Compound  Space group  Functional  Formation energy [eV atom⁻¹]
Sr$_2$LiO$_2$I  R$\bar{3}$m, rhombohedral  DFT (r2SCAN)  -2.43
NbCo$_4$Ge$_6$  I$\bar{4}$2m, tetragonal  PET-OMat-S (machine-learned potential)  -0.15